Simulation summary

r2SCAN gives Hf4TiPd in P4/mmm, #123 (remark: metallic, and in good metals electrons carry most of the heat) a Pugh's ratio B/G of 3.59, a compressional wave velocity of 3.50 km s⁻¹, a shear-wave speed cs of 1.58 km s⁻¹, a Debye-averaged speed of sound of 1.78 km s⁻¹, a ΘD of 195 K and an amorphous limit of the lattice thermal conductivity of 0.50 W/m-K.
r2SCAN gives Sc4Rh3Pd in R-3m (remark: metallic, and in good metals electrons carry most of the heat) a Pugh's ratio B/G of 5.01, a compressional wave velocity of 4.96 km s⁻¹, a shear-wave speed cs of 1.97 km s⁻¹, a Debye-averaged speed of sound of 2.23 km s⁻¹, a ΘD of 259 K and an amorphous limit of the lattice thermal conductivity of 0.75 W/m-K.
r2SCAN predicts that Y2Zn3Ga2 in C2/m, #12 (remark: metallic, and in good metals electrons carry most of the heat) has a Pugh's ratio B/G of 1.56, a compressional wave velocity of 4.84 km s⁻¹, a shear-wave speed cs of 2.85 km s⁻¹, a Debye-averaged speed of sound of 3.16 km s⁻¹, a ΘD of 352 K and an amorphous limit of the lattice thermal conductivity of 0.82 W/m-K.
r²SCAN+rVV10 predicts that La8NTe3S3 in R-3m, #166 (remark: metallic, and in good metals electrons carry most of the heat) has a Pugh's ratio B/G of 1.86, a compressional wave velocity of 4.29 km s⁻¹, a shear-wave speed cs of 2.40 km s⁻¹, a Debye-averaged speed of sound of 2.67 km s⁻¹, a ΘD of 255 K and an amorphous limit of the lattice thermal conductivity of 0.52 W/m-K.
r²SCAN+rVV10 gives ordered Ba3PI1.5Br0.5 in C2/m, #12 (remark: metallic, and in good metals electrons carry most of the heat) a Pugh's ratio B/G of 1.93, a compressional wave velocity of 3.28 km s⁻¹, a shear-wave speed cs of 1.82 km s⁻¹, a Debye-averaged speed of sound of 2.03 km s⁻¹, a ΘD of 178 K and an amorphous limit of the lattice thermal conductivity of 0.34 W/m-K.
r2SCAN gives VW5Mo2 in I4/mmm, #139 (remark: metallic, and in good metals electrons carry most of the heat) a Pugh's ratio B/G of 2.12, a compressional wave velocity of 5.57 km s⁻¹, a shear-wave speed cs of 3.00 km s⁻¹, a Debye-averaged speed of sound of 3.35 km s⁻¹, a ΘD of 400 K and an amorphous limit of the lattice thermal conductivity of 1.0 W/m-K.
r²SCAN+U gives NiCoSnF6 in P312, #149 a Pugh's ratio B/G of 3.33, a compressional wave velocity of 4.89 km s⁻¹, a shear-wave speed cs of 2.26 km s⁻¹, a Debye-averaged speed of sound of 2.55 km s⁻¹, a ΘD of 315 K and an amorphous limit of the lattice thermal conductivity of 0.90 W/m-K.
r²SCAN+rVV10 gives C17H12BrNO in P-1 a Pugh's ratio B/G of 2.02, a compressional wave velocity of 3.55 km s⁻¹, a shear-wave speed cs of 1.94 km s⁻¹, a Debye-averaged speed of sound of 2.16 km s⁻¹, a ΘD of 299 K and an amorphous limit of the lattice thermal conductivity of 0.89 W/m-K.
r2SCAN predicts that Ti2RhGe2 in P4/mbm, #127 (remark: metallic, and in good metals electrons carry most of the heat) has a Pugh's ratio B/G of 1.67, a compressional wave velocity of 6.32 km s⁻¹, a shear-wave speed cs of 3.64 km s⁻¹, a Debye-averaged speed of sound of 4.05 km s⁻¹, a ΘD of 483 K and an amorphous limit of the lattice thermal conductivity of 1.2 W/m-K.
r2SCAN gives Y2Cu4AlGe3 in P-4m2, #115 (remark: metallic, and in good metals electrons carry most of the heat) a Pugh's ratio B/G of 1.93, a compressional wave velocity of 5.26 km s⁻¹, a shear-wave speed cs of 2.91 km s⁻¹, a Debye-averaged speed of sound of 3.25 km s⁻¹, a ΘD of 379 K and an amorphous limit of the lattice thermal conductivity of 0.95 W/m-K.
r²SCAN+rVV10 gives Ag2AsSe3 in Imm2, #44 (remark: metallic, and in good metals electrons carry most of the heat) a Pugh's ratio B/G of 6.28, a compressional wave velocity of 3.03 km s⁻¹, a shear-wave speed cs of 1.10 km s⁻¹, a Debye-averaged speed of sound of 1.25 km s⁻¹, a ΘD of 127 K and an amorphous limit of the lattice thermal conductivity of 0.34 W/m-K.
r2SCAN predicts that Cu3VSeS3 in R3m, #160 has a Pugh's ratio B/G of 1.67, a compressional wave velocity of 4.33 km s⁻¹, a shear-wave speed cs of 2.50 km s⁻¹, a Debye-averaged speed of sound of 2.77 km s⁻¹, a ΘD of 304 K and an amorphous limit of the lattice thermal conductivity of 0.71 W/m-K.
r2SCAN gives V9S8 in P1, #1 a Pugh's ratio B/G of 1.35, a compressional wave velocity of 5.53 km s⁻¹, a shear-wave speed cs of 3.37 km s⁻¹, a Debye-averaged speed of sound of 3.73 km s⁻¹, a ΘD of 436 K and an amorphous limit of the lattice thermal conductivity of 1.1 W/m-K.
r²SCAN+rVV10 predicts that HgCd4S5 in R3m has a Pugh's ratio B/G of 4.08, a compressional wave velocity of 3.95 km s⁻¹, a shear-wave speed cs of 1.70 km s⁻¹, a Debye-averaged speed of sound of 1.92 km s⁻¹, a ΘD of 195 K and an amorphous limit of the lattice thermal conductivity of 0.48 W/m-K.
r2SCAN gives TaCoRhGa in F-43m, #216 (remark: metallic, and in good metals electrons carry most of the heat) a Pugh's ratio B/G of 2.73, a compressional wave velocity of 5.20 km s⁻¹, a shear-wave speed cs of 2.58 km s⁻¹, a Debye-averaged speed of sound of 2.89 km s⁻¹, a ΘD of 357 K and an amorphous limit of the lattice thermal conductivity of 0.99 W/m-K.
r2SCAN predicts that Ca8AuGa2 in C2/m, #12 (remark: metallic, and in good metals electrons carry most of the heat) has a Pugh's ratio B/G of 1.65, a compressional wave velocity of 3.98 km s⁻¹, a shear-wave speed cs of 2.31 km s⁻¹, a Debye-averaged speed of sound of 2.56 km s⁻¹, a ΘD of 244 K and an amorphous limit of the lattice thermal conductivity of 0.49 W/m-K.
r2SCAN predicts that CuZn4 in I4/m, #87 (remark: metallic, and in good metals electrons carry most of the heat) has a Pugh's ratio B/G of 3.69, a compressional wave velocity of 4.25 km s⁻¹, a shear-wave speed cs of 1.90 km s⁻¹, a Debye-averaged speed of sound of 2.14 km s⁻¹, a ΘD of 269 K and an amorphous limit of the lattice thermal conductivity of 0.80 W/m-K.
r²SCAN+rVV10 gives K6MnS4 in P63mc a Pugh's ratio B/G of 2.07, a compressional wave velocity of 4.42 km s⁻¹, a shear-wave speed cs of 2.39 km s⁻¹, a Debye-averaged speed of sound of 2.67 km s⁻¹, a ΘD of 260 K and an amorphous limit of the lattice thermal conductivity of 0.55 W/m-K.
r²SCAN+rVV10 gives RbZnP in P-6m2, #187 a Pugh's ratio B/G of 1.45, a compressional wave velocity of 4.53 km s⁻¹, a shear-wave speed cs of 2.72 km s⁻¹, a Debye-averaged speed of sound of 3.01 km s⁻¹, a ΘD of 304 K and an amorphous limit of the lattice thermal conductivity of 0.64 W/m-K.
r2SCAN gives ZnSiP in C2/m a Pugh's ratio B/G of 1.77, a compressional wave velocity of 5.82 km s⁻¹, a shear-wave speed cs of 3.30 km s⁻¹, a Debye-averaged speed of sound of 3.67 km s⁻¹, a ΘD of 409 K and an amorphous limit of the lattice thermal conductivity of 0.97 W/m-K.
r2SCAN predicts that Ba2B2O5 (barium pyroborate) in P21/c, #14 has a Pugh's ratio B/G of 2.99, a compressional wave velocity of 4.51 km s⁻¹, a shear-wave speed cs of 2.17 km s⁻¹, a Debye-averaged speed of sound of 2.44 km s⁻¹, a ΘD of 288 K and an amorphous limit of the lattice thermal conductivity of 0.77 W/m-K.
r²SCAN+rVV10 gives Ba8IrAu2 in C2/m (remark: metallic, and in good metals electrons carry most of the heat) a Pugh's ratio B/G of 2.27, a compressional wave velocity of 1.97 km s⁻¹, a shear-wave speed cs of 1.04 km s⁻¹, a Debye-averaged speed of sound of 1.16 km s⁻¹, a ΘD of 94 K and an amorphous limit of the lattice thermal conductivity of 0.17 W/m-K.
r2SCAN gives Au4InBiSb2 in I4/mmm (remark: metallic, and in good metals electrons carry most of the heat) a Pugh's ratio B/G of 4.05, a compressional wave velocity of 3.07 km s⁻¹, a shear-wave speed cs of 1.32 km s⁻¹, a Debye-averaged speed of sound of 1.49 km s⁻¹, a ΘD of 155 K and an amorphous limit of the lattice thermal conductivity of 0.39 W/m-K.
r2SCAN gives MgPdAgSn in F-43m, #216 (remark: metallic, and in good metals electrons carry most of the heat) a Pugh's ratio B/G of 3.69, a compressional wave velocity of 4.03 km s⁻¹, a shear-wave speed cs of 1.80 km s⁻¹, a Debye-averaged speed of sound of 2.03 km s⁻¹, a ΘD of 231 K and an amorphous limit of the lattice thermal conductivity of 0.62 W/m-K.
r²SCAN+rVV10 gives Bi8Se9 in R-3m, #166 (remark: metallic, and in good metals electrons carry most of the heat) a Pugh's ratio B/G of 1.75, a compressional wave velocity of 2.80 km s⁻¹, a shear-wave speed cs of 1.60 km s⁻¹, a Debye-averaged speed of sound of 1.77 km s⁻¹, a ΘD of 170 K and an amorphous limit of the lattice thermal conductivity of 0.35 W/m-K.
r2SCAN predicts that CaMg2Au2Zn2 in R-3m, #166 (remark: metallic, and in good metals electrons carry most of the heat) has a Pugh's ratio B/G of 2.33, a compressional wave velocity of 3.67 km s⁻¹, a shear-wave speed cs of 1.92 km s⁻¹, a Debye-averaged speed of sound of 2.14 km s⁻¹, a ΘD of 234 K and an amorphous limit of the lattice thermal conductivity of 0.56 W/m-K.
r2SCAN gives La2ScTaO7 in Imma a Pugh's ratio B/G of 1.90, a compressional wave velocity of 6.57 km s⁻¹, a shear-wave speed cs of 3.65 km s⁻¹, a Debye-averaged speed of sound of 4.07 km s⁻¹, a ΘD of 505 K and an amorphous limit of the lattice thermal conductivity of 1.3 W/m-K.
r²SCAN+U gives CoTi(PO4)2 in P-1 a Pugh's ratio B/G of 1.27, a compressional wave velocity of 5.91 km s⁻¹, a shear-wave speed cs of 3.66 km s⁻¹, a Debye-averaged speed of sound of 4.04 km s⁻¹, a ΘD of 531 K and an amorphous limit of the lattice thermal conductivity of 1.4 W/m-K.
r2SCAN predicts that Hf4PtAl in I422, #97 (remark: metallic, and in good metals electrons carry most of the heat) has a Pugh's ratio B/G of 4.81, a compressional wave velocity of 3.67 km s⁻¹, a shear-wave speed cs of 1.48 km s⁻¹, a Debye-averaged speed of sound of 1.68 km s⁻¹, a ΘD of 184 K and an amorphous limit of the lattice thermal conductivity of 0.50 W/m-K.
r²SCAN+rVV10 gives BaLaS2 in R-3m, #166 (remark: metallic, and in good metals electrons carry most of the heat) a Pugh's ratio B/G of 1.81, a compressional wave velocity of 4.76 km s⁻¹, a shear-wave speed cs of 2.68 km s⁻¹, a Debye-averaged speed of sound of 2.98 km s⁻¹, a ΘD of 291 K and an amorphous limit of the lattice thermal conductivity of 0.61 W/m-K.
r²SCAN+rVV10 gives In2TaF8 in P-1, #2 (remark: metallic, and in good metals electrons carry most of the heat) a Pugh's ratio B/G of 2.84, a compressional wave velocity of 2.80 km s⁻¹, a shear-wave speed cs of 1.37 km s⁻¹, a Debye-averaged speed of sound of 1.54 km s⁻¹, a ΘD of 183 K and an amorphous limit of the lattice thermal conductivity of 0.49 W/m-K.
r²SCAN+rVV10 predicts that C22H34N2Ni2O20 in P-1, #2 has a Pugh's ratio B/G of 2.43, a compressional wave velocity of 5.06 km s⁻¹, a shear-wave speed cs of 2.61 km s⁻¹, a Debye-averaged speed of sound of 2.92 km s⁻¹, a ΘD of 425 K and an amorphous limit of the lattice thermal conductivity of 1.4 W/m-K.